Simulation summary

| crystal | space group | system | method | remark | result |
|---|---|---|---|---|---|
| Ca4V3O10 | I4/mmm | - | r²SCAN | - | formation energy per atom -3.06 eV per atom |
| Y2TaNbO8 | P-1 | - | HSE06 | - | theoretical band gap 5.13 eV |
| C10H8I2N2Ni | C2/c | lattice fixed to that of C10H8I2N2Pt | HISS+SOC | - | theoretical E_g^dir 2.487 eV; hole conductivity effective mass (directional harmonic mean) 2.504 m_e |
| Ne | Fm-3m | - | MS-PBEl | doubtful | hole conductivity effective mass (directional harmonic mean) 6.164 m_e |
| MnFeHfGe2 | I-4m2 | - | HSE06 | - | N(E) within ~0.2 eV of E_F 0.240 states/eV per atom; spin polarization near the Fermi level -4.71 %; maximum local spin moment 3.750 Bohr magnetons |
| MoIrSi | P-62m | - | PBEsol+DMFT | - | largest persistent d-electron local moment in the paramagnet 0.403 Bohr magnetons; largest equal-time local magnetic moment of any d shell 1.819 Bohr magnetons; quasiparticle mass renormalisation 1.333 |
| Ru2PtAgAl6 | Amm2 | - | LDA | - | N(E) within ~0.2 eV of E_F 0.165 states/eV per atom |
| NaTi2Cl6 | P-31m | - | r²SCAN | - | unit-cell edge length a 6.242 Å; unit cell dimension c 6.283 Å; density ρ 2.596 g/cm³; average nearest-neighbour interatomic distance 2.509 Å |